DFT results

| Formula | Symmetry | Case | Theory | Remark | E_f [eV atom⁻¹] |
|---|---|---|---|---|---|
| Ni3CuO | Pm-3m, cubic | - | DFT (PBEsol) | - | -0.15 |
| Ti2ZnBr4 | C2/m, monoclinic | - | TM | doubtful: it includes the strain energy of another functional's geometry | -0.96 |
| Sc4ZnAuAg6 | I4mm, tetragonal | - | r2SCAN meta-GGA | - | -0.39 |
| Pt4Pd4Ga | I4/mmm, tetragonal | - | AM05 | doubtful: it includes the strain energy of another functional's geometry | -0.24 |
| ZrRuCoGa | F-43m, cubic | - | DFT-LDA | - | -0.56 |
| Ag2CuTiSe4 | I-4 | - | SevenNet-l3i5 (machine-learned potential) | - | -0.45 |
| ZrMo3S5Te3 | P3m1, trigonal | - | MACE-MPA-0 (machine-learned potential) | doubtful: it includes the strain energy of another functional's geometry | -0.67 |
| Ti2RhNi8 | C2/m, monoclinic | - | r2SCAN meta-GGA | - | -0.29 |
| LuCu6S8 | Fm-3m | - | HSE06 hybrid DFT | - | -0.38 |
| MgZr6Al | Cmmm, orthorhombic | Cmmm atomic arrangement | r2SCAN meta-GGA | - | -0.15 |
| In2Al3PAs4 | Imm2, orthorhombic | - | DFT (PBEsol) | - | -0.34 |
| Pd2SSe | P-4m2 | - | DFT (PBEsol) | - | -0.33 |
| InAl2GaSb3As | Pm, monoclinic | - | PET-OMat-S (machine-learned potential) | - | -0.15 |
| TiMnRh2 | P4/mmm, tetragonal | - | WC | not the ground state; doubtful: it includes the strain energy of another functional's geometry | -0.50 |
| Hf3C2 | P-3m1, trigonal | - | HSE06 hybrid DFT | - | -0.87 |
| KSbTe2 | R3m | - | WC | doubtful: it includes the strain energy of another functional's geometry | -0.49 |
| Au2I4BrCl | Pm, monoclinic | - | r2SCAN meta-GGA | - | -0.19 |
| Ti8Ru3Ag | P4/mmm, tetragonal | - | optB88-vdW | doubtful: it includes the strain energy of another functional's geometry | -0.41 |
| Ba4Rh2AuZn | P-6m2, hexagonal | - | TM | doubtful: it includes the strain energy of another functional's geometry | -0.23 |
| Sr3Li2Zn2Sb4 | P-3m1 | - | r2SCAN meta-GGA | - | -0.88 |
| BaP3 | P2_1/c, monoclinic | - | revTPSS | - | -0.76 |
| NbSb | P2_13, cubic | - | optB88-vdW | doubtful: it includes the strain energy of another functional's geometry | 0.02 |
| Fe3CoS6 | R-3, rhombohedral | - | N12 | - | -0.38 |
| CaPt2AlSi | P4/nmm, tetragonal | - | PET-MAD-S 1.6 (machine-learned potential) | - | -1.09 |
| Eu3Ir4Zn7 | Immm, orthorhombic | - | PBE+U | - | -0.27 |
| C6H10INPbS2 | P-1, triclinic | - | rVV10 | - | -0.24 |
| UO2H2 | R-3m | - | rVV10 | - | -1.59 |
| MnSiAl2 | I4/mmm, tetragonal | - | RPA@PBEsol | doubtful: it includes the strain energy of another functional's geometry | -0.08 |
| Ag3NbSe2Te2 | Fmm2, orthorhombic | - | HSE06 hybrid DFT | - | -0.26 |
| CuPtI6 | C2/m, monoclinic | - | PET-MAD-S 1.6 (machine-learned potential) | doubtful: it includes the strain energy of another functional's geometry | -0.31 |
| Ba3SnO4 | Pmm2 | - | r2SCAN meta-GGA | - | -2.46 |
| HfVSe3Te | Pm, monoclinic | spin-polarized, FM | r2SCAN+D3(BJ) | doubtful: it includes the strain energy of another functional's geometry | -1.05 |